Calculated properties

## ordered ZrSe$_{1.5}$Te$_{0.5}$ (C2/m), +1% uniaxial strain along [010]
HSE06+D3 results
length of lattice vector a: 14.58 Å
lattice parameter b: 3.873 Å
c-axis length: 13.20 Å
density: 5.473 g/cc
average nearest-neighbor distance ⟨d$_{NN}$⟩: 2.703 Å
minimum first-shell distance around Te: 2.892 Å

## Cd$_4$SnSe$_2$Te$_3$ (Imm2)
GAM results
remark: doubtful: it includes the strain energy of another functional's geometry
E$_f$: -0.15 eV per atom

## RuIr$_3$Co$_4$ (C2/m), spins 120° spiral
DFT (LDA) results
magnetization M: 0.00 μ_B/atom

## Cs$_2$Rb$_2$Mg$_4$Sb$_3$As (I4mm)
HISS results
remark: without LO-TO splitting
highest Γ-point phonon frequency: 283 cm^-1

## Ir3Fe3Pd (Cmcm)
PBEsol+DMFT results
largest long-lived d-shell local moment in the paramagnetic state: 2.345 μB
max. instantaneous d moment: 2.660 μB

## Pt$_3$Pd$_2$In (Fddd), at 5 GPa
DFT (PBEsol) results
cell volume per atom: 15.1 Å³/atom

## Pb$_2$Cd$_2$S$_3$Te (R3m)
hybrid DFT (HSE06) results
E$_f$: -0.50 eV per atom

## SnAsS3 (R-3), on the lattice of SnPS3
rev-vdW-DF2 results
harmonic mean of the directional hole effective masses: 0.726 mₑ

## TiZnAl (P6$_3$/mmc), -1% uniaxial strain along [1-100]
MACE-MPA-0 (machine-learned potential) results
strain energy: 1.117 meV/atom
uniaxial normal stress (compression negative): -2.381 GPa

## Mg4PdAu2 (R-3m)
DFT (LDA) results
remark: doubtful: it includes the strain energy of another functional's geometry
E$_f$: -0.62 eV per atom

## TiNi$_5$ (Cmmm), +1.5% biaxial strain in the (001) plane
DFT (PBEsol) results
average DOS within approximately ±0.2 eV of the Fermi level: 1.075 states/eV per atom
strain energy: 3.791 meV/atom
mean in-plane normal stress in the tension-positive convention: 3.602 GPa

## NiNO$_2$F$_6$ (Cmmm), on the lattice of PtNO2F6
r²SCAN+D3(BJ) results
magnetization M: 0.10 μ_B/atom

## Ta3NbW2Co2 (Pmm2)
optB88-vdW results
remark: doubtful: it includes the strain energy of another functional's geometry
E$_f$: -0.08 eV per atom

## WV2C (Cmcm)
rev-vdW-DF2 results
cell volume per atom: 11.3 Å³/atom

## HfNbMoS$_6$ (R3)
DFT (LDA) results
remark: not the ground state
average DOS within approximately ±0.2 eV of the Fermi level: 0.542 states/eV per atom
maximum site-projected spin moment: 0.000 μB

## C$_{12}$H$_{14}$N$_4$O$_6$Zn (P-1), at 2 GPa
r²SCAN+D3(BJ) results
average electron effective mass: 1.57 mₑ

## BTe (Fmm2), +2.25% shear strain between [010] and [100]
rev-vdW-DF2 results
remark: doubtful
harmonic mean of the directional hole effective masses: 0.285 mₑ

## La$_3$POS$_2$ (C2/m)
DFT (PBEsol) results
average electron effective mass: 1.17 mₑ

## Sc$_3$CoIn$_2$ (P4/mmm), at 10 GPa
WC results
average DOS within approximately ±0.2 eV of the Fermi level: 0.547 states/eV per atom

## BaCdIrZn$_6$ (P3m1)
DFT (r2SCAN) results
remark: without LO-TO splitting
highest Γ-point phonon frequency: 179 cm^-1

## AuGaTe2 (I-42d)
MS0 results
E$_f$: -0.27 eV per atom

## C$_{12}$Cl$_8$N$_4$S$_2$ (C2/m)
rVV10 results
cell volume per atom: 16.4 Å³/atom

## Sc$_4$AgMg$_2$In (R-3m)
PET-OMat-S (machine-learned potential) results
elastic constant C$_{44}$: 23.57 GPa
Hill-averaged Poisson ratio: 0.308
polycrystalline longitudinal elastic wave velocity v$_l$: 4.719 km/s
polycrystalline shear wave velocity: 2.487 km/s
θ$_D$^el: 295.2 K

## Mo$_2$Co (I4/mcm)
DFT (r2SCAN) results
density: 10.02 g/cc
average nearest-neighbor distance ⟨d$_{NN}$⟩: 2.479 Å
length of lattice vector a: 5.909 Å
c-axis length: 4.763 Å
⟨d⟩ from the Mo site to its 15 NNs: 2.874 Å